DFT results

Crystal; Space group; System; Theory; Density of states within about 0.4 eV of the Fermi level [states/eV per atom]
VMo; Pm-3m; vanadium-site Nb (Nb(V)), 1 of 16 replaced; PBEsol; 0.788
La2Pd3AgGe4; C222; -; HSE12s; 0.392